Simulation summary

DFT-PBEsol predicts that Al4P2AsSb [Pmm2] (-2% biaxial strain in the (010) plane) (remark: doubtful: the gap is so narrow that the bands may be inverted) has a hole eff. mass (directional harmonic avg.) of 0.358 mₑ.
rev-vdW-DF2 gives Ge4STe3 [Pm] (+4.5% biaxial strain in the (010) plane, other dimensions held) a hole eff. mass (directional harmonic avg.) of 0.241 mₑ and an average in-plane normal stress (+ tensile, − compressive) of 1.670 GPa.
PBE+D3(BJ) gives monoclinic CdZnGa$_{4}$O$_{8}$ [C2/m] (biaxially strained by +0.5% in the (001) plane) (remark: doubtful) a hole eff. mass (directional harmonic avg.) of 1.649 mₑ.
DFT-r2SCAN predicts that proustite (Ag$_{3}$AsS$_{3}$) (biaxially strained by -3.6% in the (0001) plane, cell otherwise fixed) has a hole eff. mass (directional harmonic avg.) of 0.467 mₑ, an E$_{strain}$ of 16.03 meV/atom and an average in-plane normal stress (+ tensile, − compressive) of -3.438 GPa.
SCAN gives rhombohedral ScBiAl$_{2}$O$_{6}$ [R3] a hole eff. mass (directional harmonic avg.) of 1.716 mₑ.
DFT (LDA) gives orthorhombic HfTi$_{3}$N$_{4}$Cl$_{4}$ [Cmm2] a hole eff. mass (directional harmonic avg.) of 0.345 mₑ.
optB88-vdW predicts that hexagonal AlB$_{7}$N$_{8}$ [P$\bar{6}$m2] (at a pressure of 1.5 GPa) has a hole eff. mass (directional harmonic avg.) of 1.361 mₑ.
DFT-PBEsol gives monoclinic KH$_{2}$PO$_{3}$Te [Cm] (remark: doubtful) a hole eff. mass (directional harmonic avg.) of 1.634 mₑ.
AM05 gives rhombohedral Mg$_{2}$SnGeO$_{6}$ [R3] a hole eff. mass (directional harmonic avg.) of 2.048 mₑ.
DFT-PBEsol predicts that B-Ta2O5 [C2/c] (+2.25% shear strain between [001] and [010]) has a hole eff. mass (directional harmonic avg.) of 3.922 mₑ, an E$_{strain}$ of 2.585 meV/atom and a shear stress σ$_{s}$ of 3.056 GPa.
DFT-r2SCAN gives low-temperature Li$_{3}$AsO$_{4}$ a hole eff. mass (directional harmonic avg.) of 3.034 mₑ.
DFT-PBE gives Cs4HFBr2 [Cmmm] (remark: doubtful) a hole eff. mass (directional harmonic avg.) of 6.511 mₑ.
DFT (LDA) gives NaBiTi2O6 [P4mm] (at 2 GPa) (remark: doubtful) a hole eff. mass (directional harmonic avg.) of 1.538 mₑ.
DFT-r2SCAN gives monoclinic GeSiN$_{2}$O [P2$_{1}$] (biaxially strained by +0.75% in the (100) plane) (remark: doubtful) a hole eff. mass (directional harmonic avg.) of 5.951 mₑ.
DFT-PBE gives tetragonal Pb$_{2}$HfZrO$_{6}$ [P4mm] (biaxially strained by +2% in the (100) plane) (remark: doubtful) a hole eff. mass (directional harmonic avg.) of 0.616 mₑ.
mBJ predicts that trigonal HgPbSe$_{2}$ [P3m1] has a hole eff. mass (directional harmonic avg.) of 0.701 mₑ.
DFT-PBEsol predicts that Sc3In2N5 [R-3m] (at 2 GPa) has a hole eff. mass (directional harmonic avg.) of 0.398 mₑ.
DFT-r2SCAN gives BaSrHf₂O₆ [P4/mmm] (under uniaxial strain of +0.5% in the [001] direction) (remark: doubtful) a hole eff. mass (directional harmonic avg.) of 1.263 mₑ.
GLLB-SC gives orthorhombic ordered Sn$_{0.75}$Si$_{0.25}$O$_{2}$ [Cmmm] (uniaxially strained by +1% along [001]) a hole eff. mass (directional harmonic avg.) of 1.842 mₑ.
DFT-PBE gives orthorhombic Sr$_{2}$BiTaO$_{6}$ [Pmm2] (remark: doubtful) a hole eff. mass (directional harmonic avg.) of 1.069 mₑ.
PW91 predicts that zinc-blende GaP has a hole eff. mass (directional harmonic avg.) of 0.194 mₑ. When GaP (F-43m) is measured, the hole mass is 0.5 m_e (298 K).
DFT-PBEsol gives Pb3ZrTi2O9 [P4mm] (+1.5% biaxial strain in the (001) plane) a hole eff. mass (directional harmonic avg.) of 0.521 mₑ, an E$_{strain}$ of 3.266 meV/atom and an average in-plane normal stress (+ tensile, − compressive) of 2.831 GPa.
rev-vdW-DF2 gives trigonal Ge$_{2}$Y$_{2}$Te$_{5}$ [P$\bar{3}$m1] (remark: doubtful) a hole eff. mass (directional harmonic avg.) of 0.575 mₑ.
DFT-PBE gives trigonal In$_{2}$Ag$_{4}$Cl$_{5}$Br [P3m1] (biaxially strained by +2% in the (10$\bar{1}$0) plane, cell otherwise fixed) a hole eff. mass (directional harmonic avg.) of 1.120 mₑ, an E$_{strain}$ of 2.526 meV/atom and an average in-plane normal stress (+ tensile, − compressive) of 0.660 GPa.
DFT-PBEsol predicts that trigonal ordered Sn$_{0.25}$Si$_{0.75}$O$_{2}$ [P3m1] (in the GeSi$_{3}$O$_{8}$ lattice) (remark: doubtful) has a hole eff. mass (directional harmonic avg.) of 2.239 mₑ.
PW91 predicts that In3GaP4 [P-43m] (-3% biaxial strain in the (001) plane) has a hole eff. mass (directional harmonic avg.) of 0.168 mₑ.
PBE+D3(BJ) predicts that a sheet of GaTe has a hole eff. mass (directional harmonic avg.) of 2.079 mₑ and a mean 2D Young's modulus of 57.48 N/m.
rev-vdW-DF2 predicts that Mo4Se7Te [Cm] has a hole eff. mass (directional harmonic avg.) of 1.112 mₑ.
DFT-PBEsol gives rhombohedral ordered Sc$_{0.625}$Al$_{0.375}$N [R$\bar{3}$m] a hole eff. mass (directional harmonic avg.) of 0.453 mₑ.
DFT (LDA) predicts that orthorhombic BaTiO$_{3}$ (remark: doubtful) has a hole eff. mass (directional harmonic avg.) of 1.166 mₑ.
DFT (LDA) predicts that monoclinic ordered Cd$_{0.25}$Zn$_{0.75}$O [Pm] (remark: doubtful: the gap is so narrow that the bands may be inverted) has a hole eff. mass (directional harmonic avg.) of 0.182 mₑ.
rev-vdW-DF2 gives trigonal WSSe [P3m1] (biaxially strained by +2.4% in the (0001) plane, cell otherwise fixed) a hole eff. mass (directional harmonic avg.) of 0.825 mₑ, an E$_{strain}$ of 17.41 meV/atom and an average in-plane normal stress (+ tensile, − compressive) of 5.687 GPa.